{"formula": "(201̄)-oriented monoclinic tantalum diantimonide surface", "sg": "No. 12", "xc": "r2SCAN", "r²SCAN ΔE_ads(F) [eV]": -1.099}
{"formula": "Zr2Al3C4", "sg": "P63/mmc", "xc": "r2SCAN", "enthalpy of formation [eV/atom]": -0.61}
{"formula": "Bi3TeO7", "sg": "C2221", "case": "(011) surface", "xc": "r2SCAN", "remark": "perhaps lowered by a distortion", "surface energy [J m⁻²]": 0.07}
{"formula": "trigonal K₃Tl(TeO₃)₂", "sg": "No. 147", "xc": "r2SCAN", "bulk modulus B [GPa]": 27}
{"formula": "orthorhombic ThNb₂N₄", "sg": "No. 63", "xc": "r2SCAN", "magnetization M [Bohr magnetons per atom]": 0.00}
{"formula": "Fe2AlSi", "sg": "Pm-3m", "xc": "r2SCAN", "remark": "the magnetic order is undecided", "magnetization M [Bohr magnetons per atom]": 0.09}
{"formula": "rhombohedral NiSn₂₄Ge₇Te₃₂", "sg": "No. 160", "xc": "r²SCAN+rVV10", "remark": "the magnetic order is undecided", "magnetization M [Bohr magnetons per atom]": 0.00}
{"formula": "(011)-oriented triclinic AgGa₃(NO₂)₄(NO₃)₁₆ surface", "sg": "No. 1", "xc": "r²SCAN+rVV10", "surface energy [J m⁻²]": 0.18}